First-principles data

Crystal & Symmetry & System & Method & Remark & Result \\
\hline
SnZnSb$_{2}$ & No. 122 & Sn$_{Zn}$ center & r²SCAN+rVV10 with HSE06 band edges & further charges may be stable & unpaired electrons (charge +2) 0.00; unpaired electrons (charge +1) 1 \\
Na2Ta4O11 & R-3c & F on O's site, site 36f at 0.03 0.28 0.53 & r²SCAN with HSE06 band edges & further charges may be stable & unpaired electrons (charge +1) 0.00; unpaired electrons (charge 0) 1 \\
CaFe2O4-type Co$_{2}$CaO$_{4}$ & - & La$_{Ca}$ center & r²SCAN with HSE06 band edges & further charges may be stable & unpaired electrons (charge +1) 0.00; unpaired electrons (charge 0) 1 \\
WSr$_{3}$O$_{6}$ & No. 148 & H$_{i}$ center & r²SCAN with HSE06 band edges & - & unpaired electrons (charge +1) 0.00; unpaired electrons (charge 0) 1; unpaired electrons (charge -1) 0.00 \\
orthorhombic perovskite GaYO$_{3}$ & - & Ga$_{Y}$ center & r²SCAN with HSE06 band edges & further charges may be stable & unpaired electrons (charge +1) 1; unpaired electrons (charge 0) 0.00; unpaired electrons (charge -2) 0.00 \\
rocksalt AlN & - & O$_{N}$ center & r²SCAN with HSE06 band edges & - & unpaired electrons (charge +1) 0.00; unpaired electrons (charge 0) 1; unpaired electrons (charge -1) 0.00 \\
elpasolite ScNaCs$_{2}$F$_{6}$ & No. 225 & F$_{i}$ center & r²SCAN with HSE06 band edges & - & unpaired electrons (charge +1) 0.00; unpaired electrons (charge 0) 1; unpaired electrons (charge -1) 0.00 \\
kyanite (Al2SiO5) & P-1 & V on Al's site, site 2i at 0.45 0.7 0.7 & r²SCAN with HSE06 band edges & - & unpaired electrons (charge +2) 0.00; unpaired electrons (charge +1) 1; unpaired electrons (charge 0) 2; unpaired electrons (charge -1) 3 \\